Calculated properties

HSE06-D3(BJ)//r²SCAN+rVV10 run on amorphous Al2O3 with 7.2 OH per nm², reaction O-H* + CoCp(CO)2 → O-Co(CO)2* + CpH (CoCp(CO)2 = dicarbonyl(cyclopentadienyl)cobalt), 1.11 nm² cell (remark: r2SCAN+rVV10 missed its lab check on barriers; one patch of a glass that a learned potential made; the slab has a lower form) finished: ETS relative to the separated reactants = 0.70 eV
optB88-vdW//r²SCAN+rVV10 run on a-SiO2 with an OH site density of 4.1 sites/nm², reaction O-H* + ZrCl4 → O-ZrCl3* + HCl at a full inhibitor layer of (dimethylamino)trimethylsilane (bound by SiMe3(NMe2) + H* → SiC3H9* + C2H7N; 2.8 per nm²), less one molecule per cell,, simulation cell cross-section 1.45 nm² (remark: not checked against measurements; one patch of a glass that a learned potential made; the slab has a lower form) finished: ETS relative to the separated reactants = -0.36 eV, activation energy from the adsorbed state = 0.62 eV, transition-state destabilization by the inhibitor (positive if raised), inhibited minus uninhibited surface at their respective best sites = 0.32 eV, reaction energy before product desorption, relative to the separated reactants = -0.67 eV, ΔE_rxn (separated reactants → separated products) = -0.18 eV
r²SCAN+rVV10 run on bare ruthenium(0001), reaction Hf(OtBu)4 → Hf(OtBu)3* + OtBu* (Hf(OtBu)4 = tetrakis(tert-butoxo)hafnium) at a full inhibitor layer of bis(dimethylamino)dimethylsilane (bound by SiMe2(NMe2)2 → SiC6H17N2* + ½ H2; 1.9 per nm²), less one molecule per cell,, simulation cell cross-section 1.57 nm² (remark: not checked against measurements) finished: ETS relative to the separated reactants = 1.47 eV, activation energy from the adsorbed state = 2.91 eV, transition-state destabilization by the inhibitor (positive if raised), inhibited minus uninhibited surface at their respective best sites = 3.91 eV
ωB97M-V//r²SCAN+rVV10 run on a-HfO2 with an OH site density of 6.7 sites/nm², reaction [C2H3O2]* + Hf(MeCp)2Me2 → Me* + [C2H3O2]Hf(MeCp)2Me* (Hf(MeCp)2Me2 = dimethylbis(methylcyclopentadienyl)hafnium) at a full inhibitor layer of acetic acid (bound by AcOH + OH* → C2H3O2* + H2O; 6.7 per nm²), simulation cell cross-section 1.19 nm² (remark: not checked against measurements; from a constrained structure, not a true saddle; one patch of a glass that a learned potential made) finished: ETS relative to the separated reactants = 1.00 eV, activation energy from the adsorbed state = 1.99 eV
optB88-vdW//r²SCAN+rVV10 run on bare TiN(100) surface, reaction SiH2I2 → SiH2I* + I* at a full inhibitor layer of aniline (bound by aniline → C6H6N* + ½ H2; 4.5 per nm²), simulation cell cross-section 1.78 nm² (remark: not checked against measurements; the top may be a constrained point on the way into the layer) finished: ETS relative to the separated reactants = 0.71 eV
r²SCAN+rVV10 run on bare tungsten(110), reaction Hf(NMe2)4 → Hf(NMe2)3* + NMe2* (Hf(NMe2)4 = tetrakis(dimethylamido)hafnium) at a full inhibitor layer of butanal (bound by butanal → C4H7O* + ½ H2; 4.0 per nm²), simulation cell cross-section 1.48 nm² (remark: not checked against measurements; a higher saddle may lie on the way; the inhibitors move aside, over an unknown barrier) finished: ETS relative to the separated reactants = 2.38 eV, activation energy from the adsorbed state = 3.10 eV, transition-state destabilization by the inhibitor (positive if raised), inhibited minus uninhibited surface at their respective best sites = 5.97 eV
rev-vdW-DF2//r²SCAN+rVV10 run on a-Si3N4 surface bearing 4.3 NH2 groups and 4.3 NH groups per nm², reaction N-H* + Ru(EtCp)2 → N-Ru(EtCp)* + EtCpH (Ru(EtCp)2 = bis(ethylcyclopentadienyl)ruthenium) at a full inhibitor layer of methanesulfonic acid (bound by MeSO3H + NH2* → CH3SO3* + NH3; 3.4 per nm²), less one molecule per cell,, simulation cell cross-section 1.16 nm² (remark: not checked against measurements; a spectator ligand has slipped on or left its metal; an unconfirmed saddle; its edge-sharing tetrahedra may be unusually reactive; one patch of a glass that a learned potential made; the slab has a lower form) finished: ETS relative to the separated reactants = 2.56 eV, activation energy from the adsorbed state = 3.34 eV, transition-state destabilization by the inhibitor (positive if raised), inhibited minus uninhibited surface at their respective best sites = 0.93 eV
r²SCAN on r²SCAN+rVV10 geometries run on vitreous Y2Si2O7, reaction Y-O + H2O → Y-OH + H-O of one molecule with one Y-O bond, averaged over 3 representative bonds (remark: barely checked against measurements; a learned potential made the glass; probably about 0.2 eV too low, to judge by coupled cluster on molecules; the search is unsure in glasses with a metal; many such bonds gave no path; at some sites the attacked bond doesn't fully break; at some sites the H passes by way of another atom) finished: E(TS) − E(free molecule) − E(empty glass) = 0.91 eV
optB88-vdW//r²SCAN+rVV10 run on bare copper(111), reaction Hf(OtBu)4 → C16H35HfO4* + H* (by C-H scission; Hf(OtBu)4 = tetrakis(tert-butoxo)hafnium) at a full inhibitor layer of ethanol (bound by EtOH → C2H5O* + ½ H2; 4.7 per nm²), simulation cell cross-section 1.48 nm² (remark: not checked against measurements; an unconfirmed saddle; the inhibitors move aside, over an unknown barrier) finished: ETS relative to the separated reactants = 0.72 eV, activation energy from the adsorbed state = 1.96 eV, transition-state destabilization by the inhibitor (positive if raised), inhibited minus uninhibited surface at their respective best sites = 0.57 eV
r²SCAN+rVV10 run on a-TiO2 with an OH site density of 4.1 sites/nm², reaction O-H* + Ru(tmm)(CO)3 → O-Ru(CO)3(tmm·H)* (Ru(tmm)(CO)3 = tricarbonyl(trimethylenemethane)ruthenium) at a full inhibitor layer of butanethiol (bound by BuSH + OH* → C4H9S* + H2O; 2.7 per nm²), simulation cell cross-section 1.46 nm² (remark: not checked against measurements; a higher saddle may lie on the way; a surface atom is drawn up, over an unknown barrier; an unconfirmed saddle; one patch of a glass that a learned potential made) finished: ETS relative to the separated reactants = 1.03 eV, activation energy from the adsorbed state = 1.79 eV, transition-state destabilization by the inhibitor (positive if raised), inhibited minus uninhibited surface at their respective best sites = 0.74 eV
HSE06-D3(BJ)//r²SCAN+rVV10 run on amorphous WO3 with 4.1 OH per nm² (a model of tungsten's native oxide), reaction O-H* + Ru(EtCp)2 → O-Ru(EtCp)* + EtCpH (Ru(EtCp)2 = bis(ethylcyclopentadienyl)ruthenium) at a full inhibitor layer of butylphosphonic acid (bound by BuPO3H2 + OH* → PC4H10O3* + H2O; 1.4 per nm²), 1.46 nm² cell (remark: not checked against measurements; from a constrained structure, not a true saddle; one patch of a glass that a learned potential made) finished: ETS relative to the separated reactants = 0.31 eV, transition-state destabilization by the inhibitor (positive if raised), inhibited minus uninhibited surface at their respective best sites = 0.45 eV
optB88-vdW//r²SCAN+rVV10 run on bare molybdenum(110), reaction MoOCl4 → MoCl4* + O* at a full inhibitor layer of aniline (bound by aniline → C6H6N* + ½ H2; 2.6 per nm²), simulation cell cross-section 1.54 nm² (remark: not checked against measurements; from a constrained structure, not a true saddle) finished: ETS relative to the separated reactants = -0.78 eV, transition-state destabilization by the inhibitor (positive if raised), inhibited minus uninhibited surface at their respective best sites = 4.81 eV